Simulation summary

Lu2NS in #160, on the lattice of Sc2NS; DFT (r2SCAN); phonon-limited basal-plane resistivity at 300 K 19.84 micro-ohm cm; e-ph resistivity at 300 K (I ∥ c) 90.76 micro-ohm cm; e-ph coupling constant 0.376; electron mean free path at 300 K 6.284 nm